Simulation summary

[PBEsol ΔSCF on r²SCAN+rVV10 geometries] (101) face of alpha-cristobalite SiO2 carrying 4.9 hydroxyls per square nanometre as single silanols, C atom (in a molecule with no bond to the surface; bonded to 3 H and N; one of 2 alike) of intact adsorbed HNMe2, at a coverage of 0.61/nm² (remark: its lab check passed, but had no case like this): C 1s core-level binding energy (CLBE, from the surface's pre-adsorption vacuum level, aligned to one measured peak) = 291.28 eV